Calculated properties

Q: What does r2SCAN+rVV10 give for zinc blende GaN with As on 2.08% of the anion sites (stress-free, Ga48N47As cell)?
A: The average Bader charge per Ga atom is 1.64 e, the average Bader charge per N atom is -1.65 e and the average Bader charge per As atom is -0.99 e.

Task: estimate the r2SCAN+rVV10 result for Mg/Sn co-doped rocksalt GaN with 12.5% Mg and 12.5% Sn on the cation sites (fully relaxed, single Ga36Mg6Sn6N48 SQS).
Answer: average Bader charge per Ga atom 1.74 e, average Bader charge per Sn atom 2.23 e, average Bader charge per Mg atom 1.72 e and average Bader charge per N atom -1.80 e